Computed values

We ran ωB97M-V//ωB97X-D3(BJ) on gaseous Ni(OH)(iPr-amd)⁺ (quartet, cation of: (N,N'-diisopropylacetamidinato)(hydroxo)nickel) (remark: the doublet is spin-contaminated, so the true gap may differ much; a ground state's spin is unsure) and found that its Eel(doublet) − Eel(quartet) is 0.07 eV.
When a surface O atom (bonded to 2 Zn, and to Cl of the adsorbate; level with the adsorbate-free surface's top heavy atom) beside reacted ClF3 (split into ClF2 (on O and Zn) and F (on Zn)) on bare w-ZnO(10-10) (areal coverage of 0.75 per square nanometer) is calculated with r2SCAN on r2SCAN+rVV10 geometries (remark: other products may be lower), the ground-state Bader charge of O is -0.86 e.
When P42/nmc-phase HfO2 whose cation sites are 6.25% Sc and whose anion sites are 3.12% H (fully relaxed, single Hf30Sc2O62H2 SQS) is calculated with r2SCAN+rVV10, the effective coordination number of scandium is 6.2, the average bond length of Sc is 2.110 Å, the effective coordination number of hafnium is 6.6, the average bond length of Hf is 2.133 Å, the effective coordination number of oxygen is 3.3 and the average bond length of O is 2.134 Å.
When Si–O bond cleavage in SiF3-OSiH3 (a cluster model of SiO2) by H3PO4 in aqueous solution (4 additional explicit water molecules, 1 M etchant, associative mechanism) is calculated with PBE0-D3(BJ)/SMD//B3LYP-D4 (remark: this method missed its lab check), the Gibbs free energy barrier at 25 °C (largest rise from the reactants or any preceding minimum) is 46.9 kJ/mol and the lg(k/s⁻¹) per bond from Eyring theory at 25 °C and c(etchant) = 1 mol/L is 4.6.